Calculated properties

When K2Au3Pb in Pmma is calculated with DFT (LDA), the magnetization M is 0.00 μB per atom.
When RbCdBr3 in Pnma is calculated with r2SCAN+rVV10, the static dielectric constant ε_0 is 7.3.
When LaThTaO6 in P-62c is calculated with DFT (r2SCAN), the optical permittivity ε_opt is 4.31, the minimum optical phonon frequency at q = 0 is 61 cm⁻¹, the highest Γ-point phonon frequency including LO–TO splitting is 766 cm⁻¹ and the mean infrared-active phonon frequency is 146 cm⁻¹.
When RaPt in P6_3/mmc is calculated with linear response in PBEsol, the electron-phonon coupling constant λ is 0.11.